{"formula": "orthorhombic La4O4TeS", "sg": "Cmmm, #65", "case": "biaxially strained by -0.8% in the (100) plane", "xc": "r2SCAN", "longest distance from La to its first shell of neighbours [Å]": 2.369, "strain normal to the (100) plane [%]": 0.476}
{"formula": "monoclinic La2Y2PSbBi2", "sg": "P2/m, #10", "case": "biaxially strained by +2.4% in the (100) plane", "xc": "r2SCAN", "longest distance from La to its first shell of neighbours [Å]": 3.286, "strain normal to the (100) plane [%]": -2.187}
{"formula": "orthorhombic LaCeIr2Ga6", "sg": "Amm2, #38", "case": "biaxially strained by +2% in the (001) plane", "xc": "r2SCAN", "longest distance from La to its first shell of neighbours [Å]": 3.409, "strain normal to the (001) plane [%]": -2.320}
{"formula": "monoclinic K2Li4LaAcAs4", "sg": "C2/m, #12", "case": "biaxially strained by -0.5% in the (001) plane", "xc": "r2SCAN", "longest distance from La to its first shell of neighbours [Å]": 3.410, "strain normal to the (001) plane [%]": 0.242}
{"formula": "La6Sb3Se2S", "sg": "C2/m", "case": "-1.5% uniaxial strain along [010]", "xc": "r2SCAN", "longest distance from La to its first shell of neighbours [Å]": 3.225, "mean transverse strain [%]": 0.153}
{"formula": "monoclinic KRbLaYTe4", "sg": "P2/m, #10", "case": "biaxially strained by +0.8% in the (001) plane", "xc": "HSE06", "longest distance from La to its first shell of neighbours [Å]": 3.238, "strain normal to the (001) plane [%]": -0.620}
{"formula": "monoclinic La6As2SbBi3", "sg": "C2/m, #12", "case": "P = 1.5 GPa", "xc": "r2SCAN", "longest distance from La to its first shell of neighbours [Å]": 3.307, "change in volume [%]": -2.484}
{"formula": "monoclinic LaSc5O9", "sg": "Cm, #8", "case": "[010] axis strained uniaxially by -0.8%", "xc": "r2SCAN", "longest distance from La to its first shell of neighbours [Å]": 2.575, "mean transverse strain [%]": 0.229}
{"formula": "LaSe2", "sg": "Immm", "case": "+1.5% biaxial strain in the (010) plane", "xc": "r2SCAN", "longest distance from La to its first shell of neighbours [Å]": 3.294, "strain normal to the (010) plane [%]": -0.996}
{"formula": "orthorhombic lanthanum tantalate", "case": "biaxially strained by -1.5% in the (100) plane", "xc": "HSE06", "longest distance from La to its first shell of neighbours [Å]": 2.909, "strain normal to the (100) plane [%]": 0.738}